Calculated properties

Within rSCAN, CuPt-ordered Ga2AsSb (R3m) (remark: doubtful) is found to have a density of states N(E) averaged over approximately EF ± 0.2 eV of 0.016 states/eV per atom.

rhombohedral Bi2Se3 (R-3m, rhombohedral) was studied in LAK, where its density of states N(E) averaged over approximately EF ± 0.2 eV equals 0.150 states/eV per atom.

hexagonal TaSiC2 (P63mc, hexagonal) was studied in r²SCAN, where its density of states N(E) averaged over approximately EF ± 0.2 eV equals 0.331 states/eV per atom.

Within RPBE, tetragonal Pb2Co2Y (I4/mmm, tetragonal) is found to have a density of states N(E) averaged over approximately EF ± 0.2 eV of 0.850 states/eV per atom, a spin polarization ratio near the Fermi energy of -0.87 % and a max. atomic spin moment ms of 0.739 Bohr magnetons.

trigonal Al2ZnCGe (P3m1, trigonal) (under 4 GPa pressure) was studied in PBEsol, where its density of states N(E) averaged over approximately EF ± 0.2 eV equals 0.376 states/eV per atom.

Within PBE, monoclinic PtNbSe2Te2 (Pm, monoclinic) (cell parameters taken from VPtSe2Te2) is found to have a density of states N(E) averaged over approximately EF ± 0.2 eV of 0.577 states/eV per atom.

Within LDA, CoNi3Ge2Si2 (P4mm) (+0.8% uniaxial strain along [001]) is found to have a density of states N(E) averaged over approximately EF ± 0.2 eV of 0.228 states/eV per atom.

Within r²SCAN, rhombohedral NiPt2CoSi2 (R3m, rhombohedral) (under 10 GPa pressure) is found to have a density of states N(E) averaged over approximately EF ± 0.2 eV of 0.295 states/eV per atom.

Within PBE+SOC, rhombohedral TaGe2Sb (R3m, rhombohedral) is found to have a density of states N(E) averaged over approximately EF ± 0.2 eV of 0.511 states/eV per atom and an average Fermi velocity of 3.594 10⁵ m/s.

Within LDA, orthorhombic ordered Sb0.5As1.5Ga (Imm2, orthorhombic) (remark: doubtful: it relaxed to a cell whose proportions differ from the given one's by over 8%) is found to have a density of states N(E) averaged over approximately EF ± 0.2 eV of 0.189 states/eV per atom.

Within PBE, tetragonal AlRuLa2O6 (I4/m, tetragonal) (+1.5% biaxial (001) strain at constant perpendicular cell length) is found to have a density of states N(E) averaged over approximately EF ± 0.2 eV of 0.425 states/eV per atom, a spin polarization ratio near the Fermi energy of -91.58 % and a max. atomic spin moment ms of 0.763 Bohr magnetons.

Within PBE+U, La2FeAlO6 (P4/mmm) is found to have a density of states N(E) averaged over approximately EF ± 0.2 eV of 0.031 states/eV per atom, a spin polarization ratio near the Fermi energy of -4.78 % and a max. atomic spin moment ms of 4.174 Bohr magnetons.

Within PBEsol, tetragonal Pb4C3Ge (P-4m2, tetragonal) (under 2 GPa pressure) (remark: doubtful) is found to have a density of states N(E) averaged over approximately EF ± 0.2 eV of 0.153 states/eV per atom.

Within PBEsol, monoclinic In3Ag2 (C2/m, monoclinic) (under 1 GPa pressure) (remark: doubtful: the k-mesh, or the interpolation on it, may be too coarse) is found to have a density of states N(E) averaged over approximately EF ± 0.2 eV of 0.359 states/eV per atom.

B1 ScAs was studied in PW91, where its density of states N(E) averaged over approximately EF ± 0.2 eV equals 0.132 states/eV per atom.

hexagonal NbP (P-6m2, hexagonal) was studied in vdW-DF-C09, where its density of states N(E) averaged over approximately EF ± 0.2 eV equals 0.267 states/eV per atom.

tetragonal Ni2CeSiGe (I4mm, tetragonal) (+2.25% [001]/[110] shear strain) was studied in PBE (remark: doubtful), where its density of states N(E) averaged over approximately EF ± 0.2 eV equals 1.355 states/eV per atom.

cubic GaBeCo2 (Fm-3m, cubic) (cell parameters taken from Co2MnGa) was studied in PBEsol (remark: doubtful), where its density of states N(E) averaged over approximately EF ± 0.2 eV equals 0.590 states/eV per atom.

Within revPBE, tetragonal AlTiLu2O6 (I4/m, tetragonal) is found to have a density of states N(E) averaged over approximately EF ± 0.2 eV of 0.492 states/eV per atom, a spin polarization ratio near the Fermi energy of 93.06 % and a max. atomic spin moment ms of 0.726 Bohr magnetons.

trigonal Sn2AuPd (P-3m1, trigonal) was studied in PW91, where its density of states N(E) averaged over approximately EF ± 0.2 eV equals 0.383 states/eV per atom and its average Fermi velocity equals 8.868 10⁵ m/s.

Within LDA, orthorhombic Al2VTi (Pmmm, orthorhombic) (cell parameters taken from TiVSi2) is found to have a density of states N(E) averaged over approximately EF ± 0.2 eV of 0.757 states/eV per atom and an average Fermi velocity of 3.739 10⁵ m/s.

Within LDA, tetragonal ZnCu (P4/mmm, tetragonal) is found to have a density of states N(E) averaged over approximately EF ± 0.2 eV of 0.250 states/eV per atom and an average Fermi velocity of 13.38 10⁵ m/s.

monoclinic FeMoPBi (Pm, monoclinic) was studied in revPBE, where its density of states N(E) averaged over approximately EF ± 0.2 eV equals 0.805 states/eV per atom, its spin polarization ratio near the Fermi energy equals -8.55 % and its max. atomic spin moment ms equals 1.351 Bohr magnetons.

trigonal Si3CSn2 (P3m1, trigonal) (under 8 GPa pressure) was studied in LDA, where its density of states N(E) averaged over approximately EF ± 0.2 eV equals 0.356 states/eV per atom.

Within r²SCAN, hexagonal TiIr6Si2 (P-6, hexagonal) (under 9 GPa pressure) is found to have a density of states N(E) averaged over approximately EF ± 0.2 eV of 0.787 states/eV per atom.

trigonal ReSnS2Se2 (P3m1, trigonal) was studied in rev-vdW-DF2, where its density of states N(E) averaged over approximately EF ± 0.2 eV equals 0.445 states/eV per atom, its spin polarization ratio near the Fermi energy equals 52.11 % and its max. atomic spin moment ms equals 0.829 Bohr magnetons.

Within PBE, monoclinic ordered W0.25Mo0.75 (P2/m, monoclinic) is found to have a density of states N(E) averaged over approximately EF ± 0.2 eV of 0.587 states/eV per atom.

Within LDA (VWN), 1T-PtSe2 (P-3m1, trigonal) is found to have a density of states N(E) averaged over approximately EF ± 0.2 eV of 0.222 states/eV per atom and an average Fermi velocity of 3.594 10⁵ m/s.

hexagonal Hg2La (P6/mmm, hexagonal) was studied in LDA, where its density of states N(E) averaged over approximately EF ± 0.2 eV equals 0.646 states/eV per atom and its average Fermi velocity equals 5.683 10⁵ m/s.

orthorhombic NiGe (Pnma, orthorhombic) (biaxially strained by -3% in the (010) plane) was studied in LDA, where its density of states N(E) averaged over approximately EF ± 0.2 eV equals 0.301 states/eV per atom.

cubic PdFe3 (Pm-3m, cubic) was studied in PBE (remark: not the ground state), where its density of states N(E) averaged over approximately EF ± 0.2 eV equals 1.486 states/eV per atom, its average Fermi velocity equals 2.724 10⁵ m/s, its spin polarization ratio near the Fermi energy equals 13.31 % and its max. atomic spin moment ms equals 2.196 Bohr magnetons.

Within PBEsol, PbZnTe2 (R-3m) is found to have a density of states N(E) averaged over approximately EF ± 0.2 eV of 0.203 states/eV per atom and an average Fermi velocity of 6.042 10⁵ m/s.